Simulation summary

* YNbN2 [P63/mmc], (11-20) surface, 7.9 Å film: HISS (remark: doubtful: it includes the strain energy of another functional's geometry) surface energy 2.51 J/m2
* PtAu8Ag6 [R-3, No. 148], neutral Pt antisite on the Au site (next to 5 Ag, 7 Au and 1 Pt), simulation box of 30 atoms: r2SCAN+SOC density of states within about 0.4 eV of the Fermi level 0.290 states/eV per atom
* CrMn2Si [P4/mmm, No. 123], (110) slab, thickness t = 7.9 Å: PBEsol (remark: doubtful) magnetic moment 0.19 μB/atom
* diyttrium carbide electride [R-3m, No. 166], (11-20) slab, thickness t = 5.3 Å: r²SCAN mean distance to the nearest neighbour 2.310 Å, distance between the film's outermost nuclei 3.607 Å, shortest distance between two atoms 2.272 Å
* Nb3As2P [Imm2, No. 44], (010) slab, thickness t = 5.1 Å: r²SCAN calculated band gap 0.00 eV
* ordered Mg0.25Zn0.75Se0.5Te0.5 [Cmm2, No. 35]: r²SCAN volume 26.5 Å³/atom
* ZrPd6Zn [P4/mmm, No. 123], neutral O in an interstitial position, supercell size: 32 atoms, reference: pure elements: HSE06 (remark: doubtful: it includes the strain energy of another functional's geometry) formation energy -0.34 eV
* Mn2Fe3 [C2/m]: PBEsol density of states within about 0.4 eV of the Fermi level 1.536 states/eV per atom, spin polarisation near the Fermi level -0.01 %, largest spin moment on one atom 0.817 μB
* Zr2MoSi6 [C222]: PBEsol density of states within about 0.4 eV of the Fermi level 0.288 states/eV per atom
* Cs6Fe2O5 [Cm, No. 8], Ba substitutional on Cs (18-fold site), 1 in every 12 substituted: PBEsol (remark: doubtful) net spin moment of the cell 0.401 μB, largest spin moment on one atom 2.919 μB
* Ru2Pt3 [R-3m], Ag substituting for Pt (next to 12 Pt), 1 in 21: r²SCAN substitution energy 0.23 eV
* Hf2Ta3Si4 [P21/c], (100) surface, 12.8 Å film: HISS (remark: doubtful: it includes the strain energy of another functional's geometry) surface energy 2.14 J/m2
* Mg2MnPd3 [P-3m1, No. 164], (10-10) slab, thickness t = 11.4 Å: HSE06 (remark: not the ground state) calculated band gap 0.00 eV
* NiAs-type BaO [P63/mmc], (11-20) surface, 7.5 Å film: HSE06 mean distance to the nearest neighbour 2.538 Å, distance between the film's outermost nuclei 5.978 Å, shortest distance between two atoms 2.536 Å
* Hf4C2AsTe [P-6m2, No. 187], (11-20) slab, thickness t = 5.1 Å: r²SCAN surface energy 1.97 J/m2
* Nb4W5 [I4/mmm, No. 139], (100) slab, thickness t = 4.8 Å: PET-OMat-S (machine-learned potential) surface energy 3.32 J/m2
* Cu3SbS4 [Pmn21]: r2SCAN+rVV10 density of states within about 0.4 eV of the Fermi level 0.206 states/eV per atom
* Li2HfF6 [P-31m], neutral N interstitial, 27-atom cell: PBEsol (remark: doubtful: a missing or small moment may come from starting with too little spin, or none) net spin moment of the cell 1 μB, largest spin moment on one atom 0.487 μB
* SrRh2 [P6_3/mmc, No. 194], (10-10) slab, thickness t = 9.3 Å: r2SCAN+SOC work function 2.52 eV
* Cu3Au-type CrPt3, Ru substitutional on Cr, 1 in every 8 substituted: r²SCAN (remark: doubtful) net spin moment of the cell 25.55 μB
* WMoS2Te2 [P2/m], sheet, 3 layers: HISS calculated smallest direct gap 1.831 eV
* NbAu2Ag [Cm, No. 8], neutral Nb-site vacancy, supercell size: 36 atoms, reference: pure elements: HSE06 (remark: doubtful: it includes the strain energy of another functional's geometry) formation energy 1.49 eV
* MgCd3Zn2S6, thin (10-10)-oriented layer, approximately 12 Å in thickness, {11-20}-oriented in the parent hexagonal frame, selenium in place of the outermost sulfur: HSEsol electron affinity 3.71 eV
* perovskite lanthanum indate, As substitutional on O (3-fold site), 1 in every 24 substituted: r²SCAN lattice constant a 6.068 Å, lattice constant b 8.287 Å, lattice constant c 5.819 Å, mean distance from the doped site to its 3 nearest neighbours 2.573 Å, change in volume per atom 3.930 %
* La3Ir [Pnma, No. 62], (100) slab, thickness t = 11.0 Å: r2SCAN+D3(BJ) density of states within about 0.2 eV of the Fermi level 1.252 states/eV per atom
* rhombohedral KNbO3 [R3m]: PBEsol calculated widest gap near the Fermi level 2.122 eV, calculated gap between filled and empty levels 2.122 eV
* TlSnGaF6 [P3, No. 143], Ag substitutional on Sn, 1 in every 6 substituted: DD-PBE0 (remark: doubtful) calculated widest gap near the Fermi level 3.656 eV
* MnFe3Se4 [P-42m, No. 111], Te substitutional on Se, 1 in every 16 substituted: r²SCAN (remark: doubtful: the cells may be in different spin or electronic states, so their differences needn't come from the stated change) density of states within about 0.4 eV of the Fermi level 0.506 states/eV per atom, spin polarisation near the Fermi level 25.41 %, net spin moment of the cell 1.067 μB
* uranium trioxide (UO3) [P2_12_12_1, No. 19], Nb substitutional on U, 1 in every 8 substituted: PBEsol lattice constant a 5.133 Å, lattice constant b 5.470 Å, lattice constant c 7.336 Å, mean distance from the doped site to its 2 nearest neighbours 1.928 Å, change in volume per atom -2.458 %
* MnSnS4, neutral Mn-site vacancy in a sheet, simulation box of 36 atoms: HSE06 height between the outermost atoms 2.870 Å, mean outward shift of the defect site's first shell of neighbours 0.150 Å, largest shift of a host atom 0.289 Å
* ordered NiGa0.8Al0.2 [P4/mmm, No. 123], (110) slab, thickness t = 8.2 Å: HSEsol calculated band gap 0.00 eV
* In2GaP2Sb [Cm, No. 8]: r²SCAN (remark: doubtful: a label or description may not fit the structure that was computed) lattice constant a 7.340 Å, lattice constant c 4.230 Å